With RPBE, we obtain for hydrogen diffusion along the Σ5 (210)[001] symmetric tilt grain boundary in fcc aluminum (remark: the same calculation in r2SCAN missed its lab check) a relative energy of substitutional H, referenced to the most stable H state there of 0.23 eV and an excess energy of H on an interstitial site over the most favorable H configuration there of 0.00 eV.

With r²SCAN, we obtain for a Ga atom (bonded to 4 O at 1.81 to 1.87 Å) (the highest in coupling of 3 such) in amorphous Ga-Zn mixed oxide with a molar Ga-to-Zn ratio of 1:5 (melt-quench model no. 6, without defects) (remark: such values missed their lab check; a learned potential made the glass) a ⁷¹Ga quadrupolar coupling constant C_Q of 17.2 MHz and an electric-field-gradient (EFG) asymmetry η of 0.74.

Calculations on substitutional P on the Si site in zircon (ZrSiO4) (N↑ − N↓ equivalent to 1 μB at q = 0 and 0 μB at q = -1, higher-lying local minimum at q = 0) with DD-r2SCAN + one-dimensional multiphonon theory with HSE06 coupling (remark: one charge is never the lowest (negative U); it has rearranged away from the named sites; a lower electronic state was found; one vibration describes it poorly; near or past the s-wave limit, so it only shows fast capture; such values missed their lab check badly, and real capture can be far faster) yield a direct nonradiative multiphonon electron capture cross section at room temperature, initial charge state 0 of 9.1e-13 cm².

Calculations on a Ga atom (bonded to 4 O at 1.81 to 1.86 Å) (the higher in coupling of 2 such) in amorphous In-Ga oxide (In:Ga = 1:5) (defect-free, quenched sample 3) with r²SCAN (remark: such values missed their lab check; a learned potential made the glass) yield a ⁷¹Ga quadrupolar coupling constant C_Q of 16.5 MHz and an electric-field-gradient (EFG) asymmetry η of 0.18.

Calculations on an As vacancy with added F near the interface of Al2O3 on cation-terminated In0.5Ga0.5As(001) (2.0 Å into the In0.5Ga0.5As from interface 1, the upper cation-terminated (001) face of In0.5Ga0.5As against Al2O3) with HSE (remark: one site in one model; includes a wider rearrangement of the stack; its depth differs with its charge; not checked against measurements) yield an Eb(F) at constant q = +1 (vs. free F atom, Eb > 0 means bound) of 3.99 eV.

With r²SCAN, we obtain for the Zr-O pair (Zr_{Y}–O_{i}) in C-type Y2O3 (charge -1, C1 symmetry, local vibrational mode: the 2nd highest of 3) (remark: its lab check passed, but had no case like this; may lie within the host's longitudinal optical band) an isotopic shift in harmonic frequency when the defect's ¹⁶O is replaced by ¹⁸O of -4.2 cm^-1 and a harmonic ¹⁶O → ¹⁸O isotope shift for an O atom 2.50 Å from the defect O atom of -4.3 cm^-1.

Calculations on one O atom captured by the Hf monovacancy in HfB2 [P6/mmm] (O coordinated by 1 B, vacancy formation energy included, O from H2O releasing H2, removed Hf referenced to elemental Hf) with PBEsol on rescaled r2SCAN geometries (remark: not checked against measurements) yield a dissolution energy neglecting zero-point vibrations of 7.69 eV and a ΔE_sol (with r2SCAN ZPE correction) of 7.49 eV.

Calculations on the reaction Al(CH2CHCH2)(C2H5)2* → Al(C2H5)2* + CH2CHCH2* on Al-terminated Ni2Al3(10-11) with rev-vdW-DF2 (remark: this method missed its lab check) yield an ETS − EIS, with the adsorbed reactant as initial state of 0.04 eV and an apparent activation energy relative to the gas-phase reactant of -2.28 eV.

Calculations on the reaction Ir(MeCp)(chd)* → Ir(cyclo[CH2CHCHCHCHCH])(MeCp)* + H* on Ir(211) precovered with 5.5 H per nm² (1.82 nm² cell, chd: 1,3-cyclohexadiene) with r2SCAN+rVV10//rev-vdW-DF2 (remark: the same calculation in rev-vdW-DF2 missed its lab check on clean surfaces' barriers; the clean surface's value is doubtful; it binds differently on the clean surface) yield a transition-state destabilisation relative to the clean surface, both energies referenced to the gas (positive = less stable) of 0.85 eV.

With RPBE + transition-state theory with r2SCAN vibrations, we obtain for a single molybdenum atom adsorbed on the Si-terminated (101) facet of C11b-structured MoSi2 (lowest-energy termination, no surface reconstruction) (remark: the same calculation in r2SCAN missed its lab check on pure metals' adatoms; a lower path may exist; this ideal face wouldn't be stable in equilibrium) a log10 D_defect (cm²/s) at 300 °C, ⊥ [010] of -14.9.

Calculations on an O atom (bonded to 2 In and 2 Zn; 2.97 Å from the defect) at interstitial H (charge -1; as H on metal; nearest metals Zn at 1.6 Å, Zn at 1.7 Å, In at 2.9 Å, In at 3.3 Å and Zn at 3.6 Å) in amorphous In-Zn oxide (In:Zn = 2:1) with r²SCAN (remark: such values missed their lab check; a learned potential made the glass; usually not the lowest form at this charge; includes a lasting rearrangement of the glass) yield a ¹⁷O quadrupolar coupling constant C_Q of 1.67 MHz and an electric-field-gradient (EFG) asymmetry η of 0.23.

With HSE, we obtain for B on Ge's site next to P on Ge's site in diamond-cubic Ge [Fd-3m] (at the measured lattice, charge 0, C3v symmetry, local vibrational mode: the 2nd highest of 4, mainly a stretch of P-B) a harmonic frequency calculated in the 64-atom host supercell with one k-point of 509 cm^-1.

Calculations on P on O's site in alpha-NbO2 [I41/a] (on the 16f site with 3 Nb neighbours at a mean 2.04 Å) with DD-RSH-CAM (remark: a charge may not be stable; this method missed its lab check on levels) yield a ZPL energy for hole capture by the -1 charge state of 1.15 eV, an E_rel (h⁺ capture at q = -1) of 0.71 eV and a classical barrier for nonradiative hole capture in charge state -1 of 0.07 eV.

Calculations on the O-Si pair (O_{P}–Si_{Ga}) in zinc-blende GaP [F-43m] (charge 0, Cs symmetry, local vibrational mode: the highest of 6, shared by the defect's Si and O) with PBEsol at r2SCAN's lattice yield a harmonic frequency calculated in the 64-atom host supercell with one k-point of 842 cm^-1.

With r²SCAN, we obtain for Be migration by the vacancy mechanism in NbN [P-6m2] (on N's site, paired with a vacancy of N, rich limits set by the pure elements or spontaneous vacancies, ignoring other compounds) (remark: this method missed its lab check; diffusion in real samples may be far faster) a diffusion activation energy at the equilibrium vacancy concentration under Nb-rich conditions of 4.81 eV and a diffusion activation energy at the equilibrium vacancy concentration under N-rich conditions of 7.47 eV.

Calculations on an O atom (bonded to 4 Zn; 3.39 Å from the defect) at an O vacancy (charge 0; the missing O was bonded to 1 Ga and 2 Zn; nearest metals Zn at 1.6 Å, Zn at 1.6 Å, Ga at 1.6 Å, Zn at 3.3 Å and Zn at 3.4 Å) in amorphous Ga-Zn mixed oxide with a molar Ga-to-Zn ratio of 1:2 with HSE06 on r2SCAN geometries (remark: such values missed their lab check; a learned potential made the glass) yield a ¹⁷O quadrupolar coupling constant C_Q of 1.66 MHz.

Calculations on the band of the Hf-Cl stretch of Cl bonded to Hf (the higher in wavenumber of 2 such; one mode per cell) at the reacting site after the step Ta-O-H* + HfCl4 → Ta-O-HfCl3* + HCl (earlier: TaCl5 binds at O-H and loses Cl as HCl, then H2O replaces the grafted group's Cl with OH, releasing HCl (four times)) on α-cristobalite SiO2(101) with 4.9 single silanols per nm² (1.6 nm² cell) with r2SCAN+rVV10 (remark: the product may have lower forms) yield a mean bond distance of the stretching bonds of 2.318 Å and a Cartesian IFC between the bonded atoms in the bond direction of 14.8 eV/Å².

Calculations on the recoil ejection of Al from the surface of reconstructed OH-terminated amorphous Al2O3 (single recoil event of 20.33 eV, Al knocked outward at 0° to the surface normal, starting 3.04 Å below the highest atom, 4 Al-O bonds to the substrate, 1.11 nm² supercell at 0 K) with r2SCAN molecular dynamics (remark: a learned potential made the glass) yield an increase in potential energy at t = 4.53 fs of 1.57 eV, an increase in potential energy at t = 9.34 fs of 4.23 eV, an increase in potential energy at t = 13.73 fs of 6.83 eV, an increase in potential energy at t = 19.75 fs of 10.18 eV, an increase in potential energy at t = 26.98 fs of 12.66 eV and an increase in potential energy at t = 33.96 fs of 13.87 eV.

With rev-vdW-DF2, we obtain for CH3Cl on the (101) face of Al/Cu-terminated θ-CuAl2 a vibrational zero-point energy change accompanying adsorption of 0.02 eV, a net Bader charge of the adsorbate of -0.05 e, a work function change upon adsorption at one adsorbate per 1.41 nm² of -0.31 eV and a maximum harmonic vibrational wavenumber of the adsorbate of 3081 cm^-1.

Calculations on an H atom (of a hydroxyl; nearest O at 1.007 and 1.55 Å; its O has Ga at 1.86 Å (which has 4 O), Ga at 2.04 Å (5 O)) at interstitial H (charge +1; as a hydroxyl; nearest metals Ga at 2.3 Å, Ga at 2.5 Å, Zn at 2.6 Å, Ga at 2.6 Å and Zn at 3.1 Å) in amorphous Ga-Zn mixed oxide with a molar Ga-to-Zn ratio of 5:1 with LAK on r2SCAN geometries (remark: such values missed their lab check, which had only other elements; a learned potential made the glass) yield a ²H NMR quadrupolar coupling parameter C_Q of 0.167 MHz and an electric-field-gradient (EFG) asymmetry η of 0.11.

Calculations on a free-standing TiO2(110) thin film (rutile, P42/mnm, 6 cation layers) (p(2×1), clean surfaces, 2 Lu on Ti sites plus 1 O vacancy per 38 Å², dopants one cation layer below the surface) with r2SCAN on r2SCAN+rVV10 geometries (remark: not checked against measurements) yield a solution energy (taking up bixbyite Lu2O3 and giving off rutile TiO2) of 0.739 eV per Lu and a doping-induced change in the vacuum level difference (dopant-side surface minus opposite surface) of 0.27 eV.

Calculations on Zr on Ga's site next to a vacancy of O in β-Ga2O3 [C2/m] (on the Ga site with 6 O neighbours at a mean 2.00 Å and the O site with 3 Ga neighbours at a mean 1.87 Å, net spin 1 μB at charge +2 and 0 μB at charge +1, in a metastable form at charge +2) with DD-r2SCAN (remark: one charge is never the lowest (negative U); the pair isn't bound at some charges; the host also self-traps holes; such barriers missed their lab check, and real ones can be far lower) yield a classical barrier for hole capture at charge state +1 (configuration-coordinate diagram) of 0.20 eV and a Marcus barrier for hole capture in charge state +1 of 0.12 eV.

Calculations on TiAl [P4/mmm] (L1₀, (110)[1-10] shear, other stresses relaxed) with GGA-PBEsol (remark: not checked against measurements) yield an engineering shear strain at peak shear stress of 22.4 %.

With r2SCAN on HSE06 geometries, we obtain for the Cl-Sr pair (Cl_{O}–Sr_{Zr}) in monoclinic ZrO2 (charge -2, spin 1/2, on the O site with 3 Zr at a mean 2.09 Å, about C1 symmetry, nucleus: O with 4 Zr at 2.13 to 2.23 Å, 2.15 Å from the atom with the most spin) (remark: in a test radical the isotropic part was over 25% off the all-electron value) a ¹⁷O isotropic hyperfine coupling constant of -2.68 MHz and a ¹⁷O dipolar hyperfine coupling T (A∥ = a_iso + 2T) of -2.86 MHz.